A Ga atom (neighbours O at 1.87, 1.88 and 1.91 Å; H at 1.52 Å; nearest metal Ga at 2.89 Å; 1.52 Å from the defect) at interstitial H (charge -1; as H on metal; nearest metals Ga at 1.5 Å, Zn at 2.5 Å, In at 2.6 Å, Zn at 2.9 Å and In at 3.3 Å) in a-InGaZnO4 cooled at a rate of 270 × 10¹² K/s was studied in HSE06 ΔSCF on r²SCAN geometries (remark: not checked against measurements; a learned potential made the glass; usually not the lowest form at this charge; without the cell's charged background, about 0.2 eV higher per unit of positive charge), where its gallium 2p core-level binding energy minus its mean value in the film without defects equals -0.20 eV.